PBE+D3(BJ) predicts that a sheet of ZrSnS4 (P2/m) (thickness of 2 layers) has a mean nearest-neighbour distance of 2.554 angstrom, a thickness d from the bottommost to the topmost atom of 8.748 angstrom and an average interlayer distance d of 5.794 angstrom. PBE predicts that the (010) surface of Nb3CN2 (Immm) (8.8 Å film) has a mean nearest-neighbour distance of 2.157 angstrom, an extent of the slab's atomic coordinates along the surface normal of 7.007 angstrom and a shortest interatomic contact of 2.101 angstrom. PBE gives the (110) surface of HgTe (F-43m) (4.7 Å film) a mean nearest-neighbour distance of 2.789 angstrom, an extent of the slab's atomic coordinates along the surface normal of 2.841 angstrom and a shortest interatomic contact of 2.789 angstrom. rev-vdW-DF2 gives a sheet of SnPbO2 (P4/nmm) (thickness of 3 layers) a mean nearest-neighbour distance of 2.278 angstrom, a thickness d from the bottommost to the topmost atom of 12.52 angstrom and an average interlayer distance d of 5.065 angstrom. PBEsol predicts that the (001) surface of WCoB (Pnma) (13.1 Å film) has a mean nearest-neighbour distance of 2.147 angstrom, an extent of the slab's atomic coordinates along the surface normal of 11.83 angstrom and a shortest interatomic contact of 2.013 angstrom. PBE+D3(BJ) predicts that a sheet of rhombohedral Bi2Se3 (1-layer) has a mean nearest-neighbour distance of 2.901 angstrom, a thickness d from the bottommost to the topmost atom of 7.042 angstrom and a unit cell dimension a of 4.124 angstrom. PBE predicts that the (11-20) surface plane of MgZnSe2 (P3m1) (4.1 Å thick layer) has a mean nearest-neighbour distance of 2.434 angstrom, an extent of the slab's atomic coordinates along the surface normal of 2.553 angstrom and a shortest interatomic contact of 2.406 angstrom. PBE gives the (11-20) surface plane of Y2Ni2BiSb (R3m) (6.8 Å thick layer) a mean nearest-neighbour distance of 2.681 angstrom, an extent of the slab's atomic coordinates along the surface normal of 5.035 angstrom and a shortest interatomic contact of 2.601 angstrom. r2SCAN predicts that the (11-20) surface plane of O3-KCrS2 (3.6 Å thick layer) has a mean nearest-neighbour distance of 2.516 angstrom, an extent of the slab's atomic coordinates along the surface normal of 2.655 angstrom and a shortest interatomic contact of 2.287 angstrom. PBE predicts that the (010) surface plane of PdNiSi2 (P21/m) (3.4 Å thick layer) has a mean nearest-neighbour distance of 2.229 angstrom, an extent of the slab's atomic coordinates along the surface normal of 1.506 angstrom and a shortest interatomic contact of 2.187 angstrom. PBE gives the (0001) surface plane of CrSi2 (P6422) (12.7 Å thick layer) (remark: doubtful) a mean nearest-neighbour distance of 2.415 angstrom, an extent of the slab's atomic coordinates along the surface normal of 10.70 angstrom and a shortest interatomic contact of 2.340 angstrom. r2SCAN predicts that the (11-20) surface plane of MgCdSSe (P3m1) (6.2 Å thick layer) has a mean nearest-neighbour distance of 2.467 angstrom, an extent of the slab's atomic coordinates along the surface normal of 4.706 angstrom and a shortest interatomic contact of 2.374 angstrom. PBE gives the (001) surface plane of WIrO4 (P21/c) (10.4 Å thick layer) a mean nearest-neighbour distance of 1.907 angstrom, an extent of the slab's atomic coordinates along the surface normal of 8.817 angstrom and a shortest interatomic contact of 1.817 angstrom. PBEsol gives the (010) surface plane of PdNi3 (P21/m) (3.6 Å thick layer) a mean nearest-neighbour distance of 2.373 angstrom, an extent of the slab's atomic coordinates along the surface normal of 1.990 angstrom and a shortest interatomic contact of 2.321 angstrom. PBE predicts that the (100) surface plane of Co2NiSi6 (Immm) (5.7 Å thick layer) has a mean nearest-neighbour distance of 2.307 angstrom, an extent of the slab's atomic coordinates along the surface normal of 3.815 angstrom and a shortest interatomic contact of 2.294 angstrom. PBEsol gives the (001) surface plane of epsilon-FeSi (P213) (8.8 Å thick layer) (remark: doubtful) a mean nearest-neighbour distance of 2.272 angstrom, an extent of the slab's atomic coordinates along the surface normal of 7.331 angstrom and a shortest interatomic contact of 2.247 angstrom. PBE+D3(BJ) gives a sheet of InGaSSe (R3m) (thickness of 4 layers) a mean nearest-neighbour distance of 2.507 angstrom, a thickness d from the bottommost to the topmost atom of 29.02 angstrom and an average interlayer distance d of 8.003 angstrom. PBEsol gives the (101) surface of FeSn2 (I4/mcm) (8.1 Å film) (remark: not the ground state) a mean nearest-neighbour distance of 2.573 angstrom, an extent of the slab's atomic coordinates along the surface normal of 6.797 angstrom and a shortest interatomic contact of 2.449 angstrom. PBEsol gives the (010) surface plane of Pd5PtGe3 (Amm2) (17.3 Å thick layer) a mean nearest-neighbour distance of 2.490 angstrom, an extent of the slab's atomic coordinates along the surface normal of 15.62 angstrom and a shortest interatomic contact of 2.406 angstrom. PBEsol predicts that the (10-10) surface plane of Hf2ZrC3 (P-3m1) (8.5 Å thick layer) has a mean nearest-neighbour distance of 2.182 angstrom, an extent of the slab's atomic coordinates along the surface normal of 7.142 angstrom and a shortest interatomic contact of 2.116 angstrom. PBE predicts that the (010) surface of BaSb2 (C2/m) (12.9 Å film) has a mean nearest-neighbour distance of 3.128 angstrom, an extent of the slab's atomic coordinates along the surface normal of 10.48 angstrom and a shortest interatomic contact of 2.847 angstrom. PBEsol gives the (110) surface of Pd (Fm-3m) (21.9 Å film) a mean nearest-neighbour distance of 2.712 angstrom, an extent of the slab's atomic coordinates along the surface normal of 20.39 angstrom and a shortest interatomic contact of 2.666 angstrom. PBEsol gives the (110) surface plane of WMo3 (P4/mmm) (4.4 Å thick layer) a mean nearest-neighbour distance of 2.546 angstrom, an extent of the slab's atomic coordinates along the surface normal of 2.074 angstrom and a shortest interatomic contact of 2.546 angstrom. PBE gives the (11-20) surface plane of Nb2WCN2 (P3m1) (8.8 Å thick layer) a mean nearest-neighbour distance of 2.137 angstrom, an extent of the slab's atomic coordinates along the surface normal of 7.305 angstrom and a shortest interatomic contact of 2.021 angstrom.